Computed values

## HF* + O* → OH* + F* on Rh(211)
rev-vdW-DF2 results
F-H distance in the transition state (breaking bond): 1.05 Å
H-O distance in the transition state (forming bond): 1.39 Å
magnitude of the transition state's imaginary frequency (rigid slab): 68 cm-1
net Bader charge on the adsorbate in the transition state: -0.88 e
zero-point correction to the forward barrier: -0.01 eV

## the reaction HF* → F* + H* on Si-terminated TaSi2(10-12)
rev-vdW-DF2 results
F-H distance in the transition state (breaking bond): 1.16 Å
magnitude of the transition state's imaginary frequency (rigid slab): 844 cm-1
net Bader charge on the adsorbate in the transition state: -0.41 e
zero-point correction to the forward barrier: -0.12 eV